DFT results

Compound; Case; Method; Remark; Energy of the crystal that it was cut from relative to the bulk rutile (P42/mnm) phase [meV per cation]
isolated SnO2(001) slab of 2 cation planes built from the α-PbO2-like Pbcn phase; indices based on a 4.7 × 5.7 × 5.2 Å unit cell, bare surfaces; LDA on r2SCAN+rVV10 geometries; not checked against measurements; 36.8